Calculated properties

tetragonal Ga$_{2}$MgSiP$_{4}$ (I-42m), (103) facet
functional: DFT (r2SCAN)
surface energy: 0.97 J/m²

ScCo2RuB2 (Cmmm), (010) surface
functional: DFT (r2SCAN)
surface energy: 2.26 J/m²

orthorhombic GaCuLi$_{2}$K$_{2}$Se$_{4}$ (Ibam), (001) facet
functional: DFT (r2SCAN)
surface energy: 0.27 J/m²

cubic platinum dioxide (Pa-3), (221) facet
functional: DFT (r2SCAN)
surface energy: 1.90 J/m²

tetragonal W$_{4}$Ti (I4/mmm), (001) facet
functional: DFT (r2SCAN)
surface energy: 3.19 J/m²

SrPdSn2O6 (Cmmm), (021) surface
functional: r2SCAN+rVV10
surface energy: 0.99 J/m²

Ca5Mg4V6O24 (C2), (100) surface
functional: DFT (r2SCAN)
surface energy: 1.80 J/m²

cubic Sn$_{3}$Ca$_{24}$TeO$_{32}$ (Pm-3m), (100) facet
functional: DFT (r2SCAN)
surface energy: 0.64 J/m²

orthorhombic CO$_{4}$SF$_{2}$ (Cmm2), (203) facet
functional: r2SCAN+rVV10
surface energy: 0.13 J/m²

triclinic Ga$_{6}$CdMg$_{16}$PbAg$_{8}$S$_{32}$ (P1), (1-10) facet
functional: DFT (r2SCAN)
surface energy: 0.51 J/m²

Zr5As3O (P63/mcm), (0001) surface
functional: DFT-PBEsol
surface energy: 1.47 J/m²

Ru4Si3 (Pnma), (010) surface
functional: DFT (r2SCAN)
surface energy: 2.18 J/m²

triclinic Cd$_{8}$CuAg$_{15}$Ge$_{8}$Se$_{32}$ (P1), (101) facet
functional: DFT (r2SCAN)
surface energy: 0.34 J/m²

triclinic Cs$_{2}$C$_{14}$As$_{3}$ (P-1), (001) facet
functional: r2SCAN+rVV10
surface energy: 0.13 J/m²

trigonal BiMgLi$_{7}$ (P3m1), (10-11) facet
functional: r2SCAN+rVV10
surface energy: 0.63 J/m²

triclinic GaAsO$_{3}$ (P-1), (001) facet
functional: r2SCAN+rVV10
surface energy: 0.14 J/m²

orthorhombic ScNaSiO$_{4}$ (Pnma), (010) facet
functional: DFT (r2SCAN)
remark: may be polar
surface energy: 1.30 J/m²

CuO (P42/mmc), (112) surface
functional: r2SCAN+U+rVV10
surface energy: 1.41 J/m²

tetragonal Sr$_{3}$Cl$_{2}$F$_{4}$ (I4/mmm), (001) facet
functional: DFT (r2SCAN)
surface energy: 0.23 J/m²

tetragonal lead(IV) sulfide (I4/mcm), (213) facet
functional: DFT (r2SCAN)
surface energy: 0.34 J/m²

SrLa2Al3O9 (P4/mmm), (201) surface
functional: DFT (r2SCAN)
surface energy: 1.30 J/m²

monoclinic Ga$_{6}$La (C2/m), (010) facet
functional: DFT (r2SCAN)
surface energy: 0.83 J/m²

monoclinic PtCo$_{2}$Ge$_{4}$As$_{2}$ (P2$_{1}$/c), (210) facet
functional: DFT (r2SCAN)
surface energy: 1.21 J/m²

MnGa2O4 (P4122), (111) surface
functional: r2SCAN+U
surface energy: 1.41 J/m²